DFT results

According to HSE06, a sheet of In2SeS has a theoretical band gap of 2.6 eV.
According to PBE+D3(BJ), a nanosheet of GeScSbSe$_4$ has a lattice constant a of 3.869 Å, a mean distance to the nearest neighbour of 2.673 Å and a height between the outermost atoms of 9.894 Å.
According to PBE, HfGeSi (F222) has a density of 9.069 g/cm³, a mean distance to the nearest neighbour of 2.685 Å, a lattice constant a of 5.148 Å, a lattice constant b of 8.792 Å, a lattice constant c of 9.035 Å and a mean distance from Hf to its 10 nearest neighbours of 2.860 Å.
At the MACE-MPA-0 (machine-learned potential) level, BiRuO$_3$ (R3c) shows an elastic constant C44 of 48.16 GPa, a Poisson's ratio (Hill average) of 0.366, a longitudinal speed of sound in a polycrystal of 4.298 km/s, a transverse speed of sound in a polycrystal of 1.976 km/s and an elastic Debye temperature of 283.5 K.
At the r2SCAN+D3(BJ) level, ZrSnSe2S2 (P2/m) (2 + 2 superlattice) shows a mean distance from S to its 3 nearest neighbours of 2.590 Å and a mean distance from Se to its 3 nearest neighbours of 2.695 Å.
At the PBE+D3(BJ) level, a sheet of Bi2SeTe2 (two layers, parallel, Te over Se) shows a theoretical smallest direct gap of 0.769 eV.
According to LDA, TlGaSeTe (R3m) (remark: doubtful: it includes the strain energy of another functional's geometry) has a formation energy of -0.2 eV/atom.
According to PBE, CuGaSeS (P$\bar{4}$) (2/2 superlattice) has a formation energy of -0.5 eV/atom.